| compound | space group | system | functional | remark | result |
|---|---|---|---|---|---|
| h-BN-type ZnO | P63/mmc | - | DFT-PBEsol | - | highest Γ-point phonon frequency of the simulation cell 531.7 cm⁻¹ |
| ordered Sr<sub>0.5</sub>Ca<sub>0.5</sub>S | R-3m | - | DFT (r2SCAN) | - | unit-cell edge length a 4.154 Å; c 20.37 Å; density ρ 3.139 g cm⁻³; mean nearest-neighbour (NN) spacing 2.913 Å; minimum distance from S to its nearest neighbors 2.888 Å; maximum first-shell S–neighbour separation r<sub>max</sub> 2.991 Å |
| Pb<sub>3</sub>ZnS<sub>3</sub>Se | P3m1 | - | DFT (r2SCAN) | without LO-TO splitting | ω<sub>max</sub>(Γ) 294 cm⁻¹ |
| MgVO2 | C2/m | - | WC | - | magnetization M 0.00 Bohr magnetons per atom |
| Hg5SSe4 | I-4 | - | r²SCAN+D3(BJ)-ATM | - | formation energy per atom -0.25 eV atom⁻¹ |
| titanium orthosilicate | I-4m2 | - | MACE-MPA-0 (machine-learned potential) | - | bulk modulus K 207 GPa |
| W5Mo4 | I4/mmm | -2% biaxial strain in the (100) plane | PET-OMAD-S (machine-learned potential) | without LO-TO splitting | ω<sub>max</sub>(Γ) 259 cm⁻¹ |
| Zr2Ag3 | P4/nmm | -2% biaxial strain in the (100) plane | mBEEF | - | average DOS within approximately ±0.2 eV of the Fermi level 0.546 states/eV per atom |
| V2Al | Cmcm | - | DFT (r2SCAN) | - | electron-phonon interaction constant lambda 0.500; average distance an electron travels between collisions at 300 K 2.598 nm |
| Al<sub>4</sub>La | I4/mmm | - | DFT (r2SCAN) | - | V/N 21.2 Å3/atom |
| triclinic CaGe<sub>2</sub>O<sub>5</sub> | - | (100)-plane biaxial strain: -1% | rigid-ion Morse (force field) | - | wavenumber of the lowest-lying optical phonon at the Brillouin zone centre (negative if imaginary) 78.58 cm⁻¹ |
| Mg<sub>2</sub>AuRh | Fm-3m | in the Mg<sub>2</sub>AuAg lattice | PBEsol+DMFT | - | maximum long-time d-shell magnetic moment in the paramagnetic phase 0.105 μB; largest instantaneous d-electron local moment 0.980 μB; quasiparticle mass enhancement 1/Z 1.123 |
| TiMo<sub>7</sub> | P4/mmm | (001)-plane biaxial strain: -1% | r²SCAN+rVV10 | - | average DOS within approximately ±0.2 eV of the Fermi level 0.476 states/eV per atom; total energy per atom referenced to zero strain 4.970 meV per atom; average in-plane stress (tensile positive) -5.258 GPa |
| Sr<sub>2</sub>Bi<sub>2</sub>O<sub>7</sub> | Imma | - | DFT-PBEsol | - | V/N 15.1 Å3/atom |
| Sr<sub>2</sub>Ni<sub>2</sub>Si<sub>5</sub>Ge | Amm2 | - | PBEsol+DMFT | - | maximum long-time d-shell magnetic moment in the paramagnetic phase 0.046 μB; largest instantaneous d-electron local moment 0.957 μB; quasiparticle mass enhancement 1/Z 1.049 |
| orthorhombic bismuth metasilicate | Cmc2<sub>1</sub> | - | DFT-PBEsol | - | ⟨ε<sub>∞</sub>⟩ 5.013; mean long-wavelength refractive index 2.239 |
| In<sub>2</sub>GaAl<sub>2</sub>P<sub>5</sub> | I-4m2 | - | DFT (LDA) | - | computed band gap 1.38 eV |
| Rb2CdZnF6 | Fm-3m | - | PET-MAD-S 1.6 (machine-learned potential) | - | v<sub>L</sub> (polycrystal) 4.787 km/s; polycrystalline shear wave velocity 2.516 km/s; Debye temperature from elastic wave velocities 336.9 K |
| NbTi2CN2 | Amm2 | - | optB86b-vdW | - | average DOS within approximately ±0.2 eV of the Fermi level 0.706 states/eV per atom |
| potassium aluminate | P-3m1 | - | hybrid DFT (HSE06) | - | computed band gap 6.32 eV |
| Ga<sub>2</sub>Al<sub>2</sub>P<sub>3</sub>Sb | Amm2 | - | DD-PBE0 | - | computed band gap 0.76 eV |
| ordered In<sub>0.75</sub>Ga<sub>0.25</sub>N | P-43m | - | DFT (r2SCAN) | - | formation energy per atom -0.19 eV atom⁻¹ |
| VWCN | Pmn2<sub>1</sub> | - | DFT-PBEsol | - | bulk modulus K 377 GPa |
| PdAgO2 | Pmmm | -2% biaxial strain in the (001) plane | hybrid DFT (HSE06) | - | V/N 13.3 Å3/atom |